Computed values

Crystal & System & Method & Electron affinity (EA) [eV] \\
\hline
CuF$_2$ (copper fluoride) & freestanding sheet, -1.2% equibiaxial in-plane strain & rSCAN & 6.5 \\